Relaxed structures from a DFT study of B substituting for Si at the coincidence interface of tetragonal MoSi2(110) with N-terminated wurtzite AlN(000-1)

They can include metastable forms and reference structures, such as a clean host or a free molecule. Learned potentials proposed many of the starting structures, and made any amorphous part.

A periodic cell (Al36BMo27N36Si53), relaxed in r2SCAN with the first 30 atoms held:
153
Lattice="9.0347 0 0 4.4959 7.8367 0 1.1527 0.6486 26.192" pbc="T T T"
N 10.333 1.207 21.511
N 4.281 1.218 21.628
N 7.326 1.229 21.636
N 5.795 3.817 21.647
N 8.833 3.816 21.558
N 11.825 3.796 21.621
N 13.349 6.432 21.631
N 7.306 6.453 21.562
N 10.301 6.428 21.676
Al 10.304 2.911 22.219
Al 7.253 8.177 22.232
Al 4.296 2.95 22.343
Al 7.338 2.995 22.297
Al 8.756 5.531 22.294
Al 5.85 5.563 22.297
Al 11.84 5.551 22.33
Al 10.307 8.196 22.339
Al 13.354 8.193 22.272
Si 12.154 7.495 24.739
Mo 9.971 0.997 24.803
Si 7.702 2.291 24.816
Si 9.954 3.616 24.793
Mo 7.682 4.904 24.838
Si 5.426 6.222 24.814
Si 9.951 6.218 24.806
Si 7.698 7.517 24.796
Si 3.211 2.314 24.908
Si 5.39 3.575 24.898
Mo 12.213 4.898 24.947
Mo 5.437 1.001 24.951
Si 7.644 4.908 0.846
Si 12.184 7.538 0.826
Si 0.875 0.988 0.881
Si 5.402 0.99 0.885
Mo 7.664 2.304 0.888
Si 5.413 3.616 0.885
Si 9.923 3.616 0.881
Si 3.13 4.913 0.882
Mo 5.395 6.221 0.887
Mo 9.916 6.224 0.915
Si 7.657 7.528 0.884
Mo 3.143 2.3 0.955
Si 6.54 1.657 3.144
Si 8.768 2.952 3.142
Si 4.273 5.582 3.14
Si 8.787 5.578 3.139
Si 6.503 6.868 3.145
Si 11.02 6.871 3.135
Mo 4.273 0.347 3.174
Mo 8.788 0.345 3.151
Si 2.017 1.656 3.159
Si 4.259 2.955 3.164
Mo 6.523 4.267 3.158
Mo 11.039 4.264 3.167
Si 0.864 0.994 5.418
Si 5.378 0.992 5.424
Mo 3.13 2.317 5.429
Mo 7.65 2.301 5.41
Si 5.403 3.625 5.415
Si 9.909 3.618 5.39
Si 3.118 4.917 5.395
Si 7.624 4.912 5.425
Mo 5.378 6.235 5.414
Mo 9.896 6.217 5.42
Si 7.645 7.537 5.404
Si 12.161 7.539 5.402
Mo 4.259 0.353 7.671
Mo 8.77 0.355 7.677
Si 2.014 1.649 7.675
Si 6.525 1.667 7.679
Si 4.272 2.944 7.697
Si 8.744 2.955 7.657
Mo 6.511 4.269 7.661
Mo 11.027 4.267 7.668
Si 4.272 5.582 7.659
Si 8.741 5.597 7.68
Si 6.489 6.883 7.709
Si 11.01 6.884 7.66
Si 9.8 3.737 9.783
Si 3.184 4.818 9.768
Si 0.893 0.971 9.897
Si 5.367 1.011 9.866
Mo 7.65 2.341 9.912
Mo 5.333 6.191 9.893
Mo 9.839 6.253 9.897
Mo 3.153 2.27 9.953
Si 7.574 4.953 9.992
Si 12.043 7.578 9.951
Si 5.421 3.567 10.151
Si 7.686 7.479 10.152
Mo 10.293 2.774 11.937
Mo 11.799 5.811 11.976
Mo 8.771 0.334 12.084
Si 2.329 0.452 12.202
Si 3.806 3.454 12.195
Si 9.382 5.163 12.227
Si 7.806 2.646 12.328
Si 5.274 5.829 12.287
B 11.182 7.862 12.793
N 4.31 2.975 13.903
N 7.362 8.17 13.935
N 7.334 2.959 14.016
N 8.856 5.545 13.953
N 5.823 5.557 13.959
N 10.418 8.16 13.967
N 10.367 2.93 14.144
N 11.849 5.557 14.179
N 13.392 8.169 14.254
Al 4.371 1.223 14.533
Al 5.814 3.82 14.604
Al 7.352 6.421 14.575
Al 1.361 1.214 14.719
Al 7.407 1.229 14.741
Al 2.804 3.824 14.707
Al 8.875 3.814 14.682
Al 4.304 6.43 14.745
Al 10.345 6.401 14.69
N 4.356 1.212 16.446
N 5.828 3.821 16.491
N 7.331 6.426 16.473
N 1.346 1.203 16.594
N 7.333 1.222 16.593
N 2.833 3.82 16.584
N 8.83 3.83 16.556
N 4.325 6.418 16.611
N 10.328 6.447 16.565
Al 4.333 2.94 17.183
Al 7.323 2.964 17.209
Al 10.354 2.953 17.19
Al 5.834 5.553 17.193
Al 8.828 5.57 17.195
Al 11.841 5.561 17.228
Al 7.355 8.168 17.155
Al 10.324 8.181 17.217
Al 13.353 8.17 17.205
N 7.337 8.169 19.03
N 4.323 2.943 19.068
N 7.314 2.955 19.083
N 10.34 2.958 19.057
N 5.82 5.55 19.075
N 8.828 5.569 19.067
N 11.828 5.564 19.114
N 10.319 8.174 19.102
N 13.324 8.169 19.079
Al 1.316 1.205 19.65
Al 4.316 1.211 19.744
Al 7.333 1.214 19.749
Al 2.809 3.813 19.732
Al 8.834 3.823 19.697
Al 4.312 6.432 19.743
Al 7.322 6.439 19.701
Al 5.812 3.818 19.751
Al 10.321 6.433 19.777

A slab (Al36BMo27N36Si53, net moment 0.9 μB), relaxed in r2SCAN with the first 30 atoms held:
153
Lattice="9.0347 0 0 4.4959 7.8367 0 0 0 37.78" pbc="T T F"
N 1.298 1.207 13.974
N 8.833 3.816 14.021
N 7.306 6.453 14.024
N 4.281 1.218 14.091
N 7.326 1.229 14.098
N 2.79 3.796 14.084
N 5.795 3.817 14.109
N 4.314 6.432 14.093
N 10.301 6.428 14.138
Al 2.757 0.34 14.695
Al 8.858 0.356 14.735
Al 10.304 2.911 14.682
Al 5.811 0.359 14.801
Al 4.296 2.95 14.805
Al 7.338 2.995 14.759
Al 8.756 5.531 14.757
Al 5.85 5.563 14.759
Al 11.84 5.551 14.793
Si 12.154 7.495 17.202
Mo 0.936 0.997 17.265
Si 7.702 2.291 17.278
Si 9.954 3.616 17.256
Mo 7.682 4.904 17.3
Si 5.426 6.222 17.276
Si 9.951 6.218 17.268
Si 7.698 7.517 17.259
Mo 5.437 1.001 17.413
Si 3.211 2.314 17.371
Si 5.39 3.575 17.36
Mo 3.178 4.898 17.41
B 11.812 7.305 6.218
N 6.026 0.209 6.527
N 8.583 0.211 6.527
N 10.31 2.957 6.526
N 11.805 5.833 6.521
N 5.787 5.564 6.571
N 2.793 0.333 6.667
N 4.296 2.956 6.664
N 7.294 2.962 6.663
N 8.787 5.562 6.687
Al 1.172 1.214 6.933
Al 2.728 3.924 6.937
Al 4.425 1.142 6.988
Al 8.818 3.808 7.039
Al 5.839 3.884 7.101
Al 7.256 6.37 7.103
Al 7.31 1.334 7.286
Al 4.407 6.361 7.255
Al 10.209 6.374 7.297
N 1.264 1.179 8.927
N 4.337 1.196 8.938
N 2.807 3.863 8.931
N 8.807 3.826 9.039
N 7.31 1.212 9.134
N 5.802 3.819 9.054
N 4.29 6.428 9.117
N 7.304 6.432 9.053
N 10.315 6.436 9.139
Al 10.334 2.947 9.515
Al 2.798 0.347 9.561
Al 4.288 2.952 9.581
Al 5.801 0.342 9.711
Al 8.83 0.335 9.672
Al 7.31 2.973 9.668
Al 8.794 5.548 9.668
Al 11.825 5.549 9.698
Al 5.808 5.551 9.666
N 2.812 0.349 11.487
N 4.294 2.945 11.52
N 10.337 2.952 11.469
N 5.804 0.34 11.607
N 8.819 0.335 11.566
N 7.305 2.954 11.575
N 5.799 5.555 11.572
N 8.814 5.565 11.566
N 11.819 5.557 11.601
Al 1.304 1.218 12.083
Al 8.832 3.816 12.123
Al 7.307 6.447 12.131
Al 4.291 1.219 12.174
Al 7.32 1.219 12.192
Al 2.791 3.804 12.16
Al 5.793 3.815 12.175
Al 4.3 6.431 12.189
Al 10.306 6.428 12.221
Si 4.323 0.341 19.538
Si 8.851 0.349 19.478
Si 2.034 1.633 19.532
Si 6.561 1.638 19.538
Mo 8.826 2.95 19.545
Si 6.575 4.264 19.535
Si 11.088 4.263 19.536
Si 4.291 5.558 19.537
Si 8.802 5.553 19.501
Mo 6.556 6.869 19.545
Mo 4.304 2.948 19.615
Mo 11.077 6.871 19.569
Mo 0.922 0.99 21.813
Mo 5.442 0.99 21.831
Si 3.186 2.301 21.813
Si 7.711 2.304 21.794
Si 5.429 3.601 21.816
Si 9.94 3.599 21.797
Mo 3.175 4.912 21.83
Mo 7.694 4.911 21.82
Si 5.442 6.225 21.802
Si 9.958 6.223 21.795
Si 7.67 7.512 21.802
Si 12.188 7.515 21.79
Si 4.321 0.342 24.069
Si 8.841 0.34 24.053
Si 2.038 1.633 24.061
Si 6.558 1.637 24.061
Mo 8.831 2.947 24.08
Mo 4.307 2.958 24.08
Si 6.583 4.271 24.073
Si 11.092 4.266 24.06
Si 4.293 5.561 24.073
Si 8.807 5.559 24.07
Mo 6.552 6.873 24.091
Mo 11.073 6.864 24.084
Mo 0.919 0.978 26.348
Mo 5.434 0.994 26.317
Si 3.191 2.298 26.3
Si 7.701 2.305 26.31
Si 5.444 3.604 26.313
Si 9.943 3.602 26.327
Mo 7.688 4.916 26.345
Si 12.196 7.52 26.318
Mo 3.189 4.906 26.361
Si 5.456 6.223 26.378
Si 9.943 6.22 26.352
Si 7.67 7.508 26.394
Si 2.052 1.652 28.503
Si 6.538 1.666 28.529
Mo 4.289 2.928 28.55
Mo 8.847 2.977 28.527
Mo 11.075 6.918 28.521
Si 4.409 0.276 28.65
Si 8.737 0.484 28.616
Si 6.644 4.197 28.635
Si 11.027 4.324 28.598
Si 4.333 5.466 28.572
Si 8.813 5.577 28.718
Mo 6.56 6.841 28.702
Si 3.438 1.208 30.624
Mo 4.089 6.825 30.564
Mo 0.943 1.334 30.656
Mo 3.295 3.761 30.686
Si 9.694 3.805 30.819
Si 5.681 4.9 30.776
Si 10.839 5.848 30.785
Si 6.574 7.02 31.354

A slab (Al36BMo27N36Si53, net moment 6.1 μB), relaxed in r2SCAN with the first 30 atoms held:
153
Lattice="9.0347 0 0 4.4959 7.8367 0 0 0 37.78" pbc="T T F"
N 1.298 1.207 13.974
N 8.833 3.816 14.021
N 7.306 6.453 14.024
N 4.281 1.218 14.091
N 7.326 1.229 14.098
N 2.79 3.796 14.084
N 5.795 3.817 14.109
N 4.314 6.432 14.093
N 10.301 6.428 14.138
Al 2.757 0.34 14.695
Al 8.858 0.356 14.735
Al 10.304 2.911 14.682
Al 5.811 0.359 14.801
Al 4.296 2.95 14.805
Al 7.338 2.995 14.759
Al 8.756 5.531 14.757
Al 5.85 5.563 14.759
Al 11.84 5.551 14.793
Si 12.154 7.495 17.202
Mo 0.936 0.997 17.265
Si 7.702 2.291 17.278
Si 9.954 3.616 17.256
Mo 7.682 4.904 17.3
Si 5.426 6.222 17.276
Si 9.951 6.218 17.268
Si 7.698 7.517 17.259
Mo 5.437 1.001 17.413
Si 3.211 2.314 17.371
Si 5.39 3.575 17.36
Mo 3.178 4.898 17.41
N 5.815 0.337 6.499
N 10.325 2.952 6.505
N 5.798 5.563 6.503
N 4.301 2.95 6.748
N 11.822 5.565 6.749
N 2.804 0.339 6.754
N 8.823 0.337 6.755
N 7.311 2.95 6.75
N 8.813 5.565 6.752
Al 4.383 1.169 7.102
Al 7.246 1.169 7.107
Al 1.295 1.292 7.095
Al 2.726 3.784 7.099
Al 8.888 3.782 7.097
Al 5.806 3.906 7.101
Al 4.364 6.392 7.106
Al 7.234 6.392 7.099
Al 10.318 6.52 7.108
N 1.294 1.206 9.038
N 4.314 1.214 9.042
N 7.317 1.212 9.047
N 2.803 3.83 9.04
N 5.807 3.82 9.04
N 8.812 3.826 9.038
N 4.29 6.432 9.046
N 7.308 6.433 9.04
N 10.322 6.437 9.048
Al 2.809 0.339 9.621
Al 8.819 0.335 9.634
Al 4.303 2.952 9.643
Al 7.31 2.951 9.641
Al 10.327 2.956 9.615
Al 5.799 5.561 9.638
Al 8.817 5.567 9.637
Al 5.815 0.338 9.658
Al 11.822 5.565 9.658
N 2.812 0.34 11.526
N 8.813 0.332 11.546
N 10.33 2.957 11.522
N 8.819 5.568 11.546
N 5.814 0.336 11.581
N 4.303 2.951 11.559
N 7.306 2.951 11.557
N 5.797 5.557 11.554
N 11.819 5.565 11.582
Al 1.296 1.209 12.087
Al 8.822 3.825 12.13
Al 7.309 6.438 12.132
Al 4.303 1.213 12.172
Al 7.32 1.215 12.183
Al 2.796 3.818 12.166
Al 5.803 3.821 12.177
Al 4.298 6.434 12.18
Al 10.311 6.432 12.21
Si 4.324 0.34 19.538
Si 8.852 0.348 19.479
Si 2.035 1.633 19.531
Si 6.562 1.637 19.538
Mo 8.826 2.949 19.546
Si 6.575 4.262 19.535
Si 11.087 4.261 19.536
Si 4.292 5.557 19.535
Si 8.803 5.553 19.5
Mo 6.557 6.868 19.545
Mo 4.304 2.948 19.616
Mo 11.078 6.87 19.57
Mo 0.923 0.988 21.812
Mo 5.444 0.99 21.834
Si 3.187 2.3 21.811
Si 7.712 2.301 21.799
Si 5.428 3.598 21.817
Si 9.939 3.596 21.799
Mo 3.173 4.911 21.832
Mo 7.695 4.91 21.819
Si 5.441 6.223 21.796
Si 9.959 6.223 21.794
Si 7.673 7.512 21.8
Si 12.189 7.515 21.79
Si 8.84 0.337 24.047
Si 4.328 0.346 24.076
Si 2.042 1.631 24.062
Si 6.558 1.636 24.081
Mo 8.831 2.937 24.085
Mo 4.307 2.952 24.08
Si 6.584 4.262 24.06
Si 11.092 4.263 24.062
Si 4.292 5.558 24.069
Si 8.813 5.556 24.063
Mo 6.554 6.871 24.08
Mo 11.074 6.869 24.087
Si 3.155 2.286 26.325
Si 5.439 3.602 26.299
Si 9.956 3.601 26.333
Mo 3.183 4.915 26.342
Mo 7.705 4.891 26.322
Si 5.449 6.202 26.339
Si 9.964 6.217 26.348
Si 7.686 7.493 26.346
Si 12.195 7.521 26.349
Mo 0.933 0.992 26.363
Mo 5.431 0.995 26.36
Si 7.715 2.297 26.353
B 2.087 1.516 28.183
Mo 4.279 2.961 28.497
Mo 11.044 6.913 28.543
Si 8.82 0.431 28.587
Mo 8.927 2.965 28.614
Si 6.659 4.162 28.566
Si 11.085 4.286 28.616
Si 4.359 5.486 28.597
Si 8.828 5.571 28.564
Mo 6.586 6.779 28.56
Si 4.261 0.291 28.658
Si 6.54 1.638 28.696
Mo 2.345 1.386 30.244
Mo 4.411 6.935 30.596
Si 4.927 1.637 30.67
Mo 3.732 3.856 30.722
Si 8.743 1.583 30.82
Si 6.046 5.006 30.75
Si 11.177 5.81 30.756
Si 10.178 3.542 30.862
Si 6.97 6.995 31.144

A slab (Al36BMo27N36Si53, net moment 6.1 μB), relaxed in r2SCAN with the first 30 atoms held:
153
Lattice="9.0347 0 0 4.4959 7.8367 0 0 0 37.78" pbc="T T F"
N 1.298 1.207 13.974
N 8.833 3.816 14.021
N 7.306 6.453 14.024
N 4.281 1.218 14.091
N 7.326 1.229 14.098
N 2.79 3.796 14.084
N 5.795 3.817 14.109
N 4.314 6.432 14.093
N 10.301 6.428 14.138
Al 2.757 0.34 14.695
Al 8.858 0.356 14.735
Al 10.304 2.911 14.682
Al 5.811 0.359 14.801
Al 4.296 2.95 14.805
Al 7.338 2.995 14.759
Al 8.756 5.531 14.757
Al 5.85 5.563 14.759
Al 11.84 5.551 14.793
Si 12.154 7.495 17.202
Mo 0.936 0.997 17.265
Si 7.702 2.291 17.278
Si 9.954 3.616 17.256
Mo 7.682 4.904 17.3
Si 5.426 6.222 17.276
Si 9.951 6.218 17.268
Si 7.698 7.517 17.259
Mo 5.437 1.001 17.413
Si 3.211 2.314 17.371
Si 5.39 3.575 17.36
Mo 3.178 4.898 17.41
N 5.815 0.337 6.5
N 10.325 2.952 6.505
N 5.798 5.563 6.503
N 4.301 2.95 6.748
N 7.311 2.95 6.75
N 11.822 5.565 6.749
N 2.804 0.339 6.754
N 8.823 0.337 6.755
N 8.813 5.565 6.752
Al 4.383 1.169 7.102
Al 7.246 1.169 7.107
Al 1.295 1.293 7.095
Al 2.726 3.784 7.099
Al 8.888 3.782 7.097
Al 5.806 3.906 7.101
Al 4.364 6.392 7.106
Al 7.233 6.392 7.099
Al 10.318 6.519 7.108
N 1.294 1.206 9.038
N 4.314 1.214 9.042
N 7.317 1.212 9.047
N 2.803 3.83 9.04
N 5.807 3.82 9.04
N 8.812 3.826 9.038
N 4.29 6.432 9.046
N 7.308 6.433 9.039
N 10.322 6.437 9.047
Al 2.809 0.339 9.621
Al 8.819 0.335 9.634
Al 4.303 2.952 9.643
Al 7.31 2.951 9.641
Al 10.327 2.956 9.615
Al 5.799 5.561 9.637
Al 8.817 5.566 9.637
Al 5.815 0.338 9.658
Al 11.822 5.565 9.658
N 2.812 0.34 11.526
N 8.813 0.332 11.546
N 10.33 2.957 11.521
N 8.819 5.568 11.546
N 5.814 0.336 11.581
N 4.303 2.951 11.559
N 7.306 2.951 11.557
N 5.797 5.557 11.553
N 11.819 5.565 11.582
Al 1.296 1.209 12.087
Al 8.822 3.824 12.129
Al 7.309 6.438 12.132
Al 4.303 1.213 12.172
Al 7.32 1.215 12.183
Al 2.796 3.818 12.166
Al 5.803 3.821 12.177
Al 4.298 6.434 12.18
Al 10.311 6.432 12.21
Si 4.323 0.34 19.538
Si 8.851 0.348 19.478
Si 2.034 1.633 19.531
Si 6.561 1.637 19.538
Mo 8.826 2.949 19.546
Si 6.575 4.263 19.534
Si 11.087 4.262 19.535
Si 4.292 5.557 19.536
Si 8.802 5.553 19.501
Mo 6.556 6.868 19.546
Mo 4.305 2.947 19.615
Mo 11.077 6.871 19.57
Mo 0.922 0.989 21.813
Mo 5.442 0.99 21.834
Si 3.187 2.299 21.81
Si 7.71 2.302 21.794
Si 5.431 3.599 21.815
Si 9.939 3.597 21.797
Mo 3.175 4.91 21.83
Mo 7.695 4.91 21.82
Si 5.443 6.224 21.799
Si 9.958 6.222 21.795
Si 7.671 7.511 21.803
Si 12.188 7.514 21.791
Si 4.325 0.34 24.076
Si 8.84 0.338 24.058
Si 2.04 1.63 24.055
Si 6.558 1.634 24.065
Mo 8.829 2.943 24.081
Mo 4.308 2.955 24.081
Si 6.586 4.271 24.073
Si 11.09 4.263 24.055
Si 4.294 5.562 24.065
Si 8.808 5.56 24.074
Mo 6.554 6.873 24.088
Mo 11.073 6.863 24.086
Mo 0.919 0.977 26.345
Mo 5.437 0.983 26.339
Si 3.183 2.293 26.294
Si 7.701 2.303 26.327
Si 5.449 3.607 26.298
Si 9.934 3.594 26.314
Mo 7.688 4.919 26.342
Si 12.188 7.519 26.33
Mo 3.184 4.91 26.351
Si 5.457 6.223 26.363
Si 9.947 6.215 26.366
Si 7.67 7.506 26.392
Si 2.066 1.666 28.522
Mo 4.281 2.931 28.508
Mo 8.836 2.978 28.534
Si 11.039 4.3 28.528
Si 4.384 5.42 28.538
Si 4.396 0.232 28.645
Si 8.844 0.428 28.585
Si 6.516 1.736 28.583
Si 6.644 4.229 28.645
Mo 11.098 6.907 28.565
Mo 6.548 6.842 28.697
Si 8.828 5.552 28.759
B 11.156 5.528 30.337
Mo 4.029 6.718 30.511
Si 3.546 1.211 30.593
Si 7.583 1.306 30.622
Mo 1.053 1.418 30.731
Mo 3.361 3.775 30.664
Si 9.813 3.947 30.807
Si 5.77 4.877 30.849
Si 6.486 7.028 31.347

A slab (Al36BMo27N36Si53, net moment 6.1 μB), relaxed in r2SCAN with the first 30 atoms held:
153
Lattice="9.0347 0 0 4.4959 7.8367 0 0 0 37.78" pbc="T T F"
N 1.298 1.207 13.974
N 8.833 3.816 14.021
N 7.306 6.453 14.024
N 4.281 1.218 14.091
N 7.326 1.229 14.098
N 2.79 3.796 14.084
N 5.795 3.817 14.109
N 4.314 6.432 14.093
N 10.301 6.428 14.138
Al 2.757 0.34 14.695
Al 8.858 0.356 14.735
Al 10.304 2.911 14.682
Al 5.811 0.359 14.801
Al 4.296 2.95 14.805
Al 7.338 2.995 14.759
Al 8.756 5.531 14.757
Al 5.85 5.563 14.759
Al 11.84 5.551 14.793
Si 12.154 7.495 17.202
Mo 0.936 0.997 17.265
Si 7.702 2.291 17.278
Si 9.954 3.616 17.256
Mo 7.682 4.904 17.3
Si 5.426 6.222 17.276
Si 9.951 6.218 17.268
Si 7.698 7.517 17.259
Mo 5.437 1.001 17.413
Si 3.211 2.314 17.371
Si 5.39 3.575 17.36
Mo 3.178 4.898 17.41
N 5.815 0.337 6.499
N 10.325 2.952 6.505
N 5.798 5.563 6.502
N 4.302 2.95 6.748
N 7.311 2.95 6.75
N 11.822 5.565 6.749
N 2.804 0.339 6.754
N 8.824 0.337 6.755
N 8.813 5.565 6.752
Al 4.383 1.169 7.102
Al 7.246 1.169 7.107
Al 1.295 1.292 7.095
Al 2.726 3.784 7.099
Al 8.888 3.782 7.097
Al 5.806 3.906 7.101
Al 4.364 6.392 7.105
Al 7.234 6.392 7.099
Al 10.318 6.519 7.108
N 1.294 1.206 9.038
N 4.314 1.214 9.042
N 7.317 1.212 9.046
N 2.803 3.83 9.04
N 5.807 3.821 9.04
N 8.812 3.826 9.038
N 4.29 6.432 9.046
N 7.308 6.433 9.039
N 10.322 6.437 9.047
Al 2.809 0.339 9.621
Al 8.82 0.335 9.634
Al 4.304 2.952 9.643
Al 7.31 2.951 9.641
Al 10.327 2.956 9.615
Al 5.799 5.561 9.637
Al 8.817 5.567 9.637
Al 5.815 0.338 9.658
Al 11.822 5.565 9.658
N 2.812 0.34 11.526
N 8.813 0.332 11.546
N 10.33 2.957 11.522
N 8.82 5.568 11.546
N 5.814 0.336 11.581
N 4.303 2.951 11.559
N 7.306 2.951 11.557
N 5.797 5.557 11.554
N 11.819 5.565 11.581
Al 1.296 1.209 12.087
Al 8.822 3.825 12.129
Al 7.309 6.438 12.132
Al 4.303 1.213 12.171
Al 7.32 1.215 12.183
Al 2.796 3.818 12.166
Al 5.803 3.821 12.177
Al 4.298 6.434 12.18
Al 10.311 6.432 12.21
Si 4.323 0.341 19.539
Si 8.851 0.349 19.48
Si 2.035 1.634 19.534
Si 6.563 1.639 19.54
Mo 8.826 2.95 19.542
Si 6.575 4.263 19.536
Si 11.086 4.261 19.537
Si 4.292 5.558 19.537
Si 8.803 5.553 19.502
Mo 6.557 6.869 19.541
Mo 4.304 2.948 19.613
Mo 11.078 6.871 19.567
Mo 0.923 0.989 21.807
Mo 5.443 0.991 21.828
Si 3.186 2.301 21.813
Si 7.713 2.303 21.802
Si 5.431 3.6 21.817
Si 9.939 3.598 21.802
Mo 3.174 4.91 21.825
Mo 7.694 4.912 21.811
Si 5.442 6.226 21.798
Si 9.959 6.223 21.794
Si 7.672 7.513 21.805
Si 12.19 7.516 21.794
Si 4.327 0.344 24.076
Si 8.84 0.343 24.068
Si 2.036 1.637 24.061
Si 6.558 1.636 24.069
Mo 8.828 2.944 24.072
Mo 4.308 2.958 24.076
Si 6.582 4.266 24.071
Si 11.087 4.263 24.071
Si 4.291 5.562 24.056
Si 8.808 5.554 24.064
Mo 6.554 6.875 24.076
Mo 11.076 6.864 24.075
Mo 0.917 0.979 26.337
Mo 5.438 0.994 26.334
Si 3.182 2.29 26.31
Si 7.702 2.305 26.343
Si 5.433 3.596 26.325
Mo 7.686 4.917 26.314
Si 9.94 6.227 26.345
Si 12.182 7.525 26.341
Si 9.963 3.619 26.364
Mo 3.161 4.89 26.353
Si 5.438 6.215 26.35
Si 7.668 7.518 26.357
B 11.034 4.312 28.233
Mo 8.839 2.988 28.51
Mo 11.056 6.867 28.542
Si 4.337 0.305 28.593
Si 8.811 0.404 28.6
Si 2.046 1.688 28.556
Mo 4.276 2.928 28.553
Si 6.61 4.267 28.585
Si 4.296 5.459 28.553
Mo 6.554 6.849 28.605
Si 6.511 1.712 28.668
Si 8.821 5.568 28.652
Mo 10.925 4.328 30.33
Mo 0.967 1.262 30.749
Si 3.236 2.161 30.729
Si 4.414 4.228 30.73
Mo 4.11 6.653 30.651
Si 7.302 0.993 30.803
Si 8.691 3.32 30.969
Si 10.62 6.691 31.027
Si 6.634 6.922 31.04

A slab (Al36BMo27N36Si53, net moment 6.1 μB), relaxed in r2SCAN with the first 30 atoms held:
153
Lattice="9.0347 0 0 4.4959 7.8367 0 0 0 37.78" pbc="T T F"
N 1.298 1.207 13.974
N 8.833 3.816 14.021
N 7.306 6.453 14.024
N 4.281 1.218 14.091
N 7.326 1.229 14.098
N 2.79 3.796 14.084
N 5.795 3.817 14.109
N 4.314 6.432 14.093
N 10.301 6.428 14.138
Al 2.757 0.34 14.695
Al 8.858 0.356 14.735
Al 10.304 2.911 14.682
Al 5.811 0.359 14.801
Al 4.296 2.95 14.805
Al 7.338 2.995 14.759
Al 8.756 5.531 14.757
Al 5.85 5.563 14.759
Al 11.84 5.551 14.793
Si 12.154 7.495 17.202
Mo 0.936 0.997 17.265
Si 7.702 2.291 17.278
Si 9.954 3.616 17.256
Mo 7.682 4.904 17.3
Si 5.426 6.222 17.276
Si 9.951 6.218 17.268
Si 7.698 7.517 17.259
Mo 5.437 1.001 17.413
Si 3.211 2.314 17.371
Si 5.39 3.575 17.36
Mo 3.178 4.898 17.41
N 5.815 0.337 6.5
N 10.325 2.952 6.506
N 5.798 5.563 6.502
N 4.301 2.95 6.748
N 11.822 5.565 6.749
N 2.804 0.339 6.754
N 8.823 0.337 6.755
N 7.311 2.95 6.75
N 8.813 5.565 6.752
Al 4.383 1.169 7.102
Al 7.246 1.169 7.107
Al 1.295 1.293 7.096
Al 2.726 3.784 7.1
Al 8.888 3.782 7.097
Al 5.806 3.906 7.101
Al 4.364 6.392 7.106
Al 7.233 6.392 7.099
Al 10.318 6.519 7.108
N 1.294 1.206 9.038
N 4.314 1.214 9.042
N 7.317 1.212 9.047
N 2.803 3.83 9.041
N 5.807 3.82 9.04
N 8.812 3.826 9.039
N 4.29 6.432 9.046
N 7.308 6.433 9.039
N 10.322 6.437 9.048
Al 2.809 0.339 9.621
Al 8.819 0.335 9.634
Al 4.303 2.952 9.643
Al 7.31 2.951 9.641
Al 10.327 2.956 9.615
Al 5.799 5.561 9.637
Al 8.817 5.567 9.637
Al 5.815 0.338 9.658
Al 11.822 5.565 9.658
N 2.812 0.34 11.526
N 8.813 0.332 11.546
N 10.33 2.957 11.522
N 8.819 5.568 11.546
N 5.814 0.336 11.581
N 4.303 2.951 11.559
N 7.306 2.951 11.557
N 5.797 5.557 11.554
N 11.819 5.565 11.582
Al 1.296 1.209 12.087
Al 8.822 3.825 12.129
Al 7.309 6.438 12.132
Al 4.303 1.213 12.172
Al 7.32 1.215 12.183
Al 2.796 3.818 12.166
Al 5.803 3.821 12.177
Al 4.298 6.434 12.18
Al 10.311 6.432 12.21
Si 4.323 0.339 19.538
Si 8.851 0.347 19.478
Si 2.035 1.632 19.531
Si 6.562 1.637 19.538
Mo 8.826 2.949 19.545
Si 6.575 4.263 19.534
Si 11.087 4.261 19.536
Si 4.292 5.557 19.536
Si 8.802 5.553 19.501
Mo 6.556 6.868 19.545
Mo 4.305 2.947 19.615
Mo 11.077 6.87 19.569
Mo 0.922 0.988 21.811
Mo 5.442 0.989 21.833
Si 3.187 2.299 21.809
Si 7.711 2.301 21.795
Si 5.431 3.6 21.814
Si 9.939 3.597 21.798
Mo 3.175 4.91 21.831
Mo 7.695 4.909 21.819
Si 5.443 6.224 21.802
Si 9.958 6.221 21.795
Si 7.671 7.51 21.804
Si 12.188 7.513 21.789
Si 8.837 0.335 24.05
Si 4.326 0.339 24.079
Si 2.038 1.629 24.051
Si 6.559 1.634 24.065
Mo 8.829 2.943 24.08
Mo 4.309 2.956 24.077
Si 6.585 4.269 24.072
Si 11.092 4.264 24.057
Si 4.293 5.559 24.074
Si 8.807 5.557 24.071
Mo 6.554 6.871 24.087
Mo 11.072 6.862 24.085
Mo 0.914 0.975 26.327
Mo 5.436 0.981 26.335
Si 3.193 2.298 26.27
Si 7.694 2.293 26.333
Si 5.449 3.6 26.307
Si 9.935 3.603 26.317
Mo 7.689 4.91 26.34
Si 12.191 7.513 26.33
Mo 3.185 4.907 26.362
Si 5.459 6.217 26.375
Si 9.947 6.217 26.359
Si 7.677 7.508 26.399
Si 1.989 1.738 28.407
Mo 4.277 2.911 28.526
Mo 8.834 2.969 28.541
Mo 11.083 6.906 28.546
Si 8.84 0.395 28.596
Si 6.521 1.706 28.645
Si 6.642 4.218 28.625
Si 11.023 4.323 28.6
Si 4.357 5.433 28.582
Si 4.427 0.256 28.66
Si 8.819 5.555 28.711
Mo 6.597 6.834 28.686
B 3.224 1.249 29.963
Mo 4.089 6.733 30.596
Mo 1.201 1.269 30.689
Si 7.683 1.361 30.679
Mo 3.309 3.62 30.663
Si 5.668 4.792 30.821
Si 10.907 5.689 30.785
Si 9.678 3.668 30.901
Si 6.612 6.876 31.292
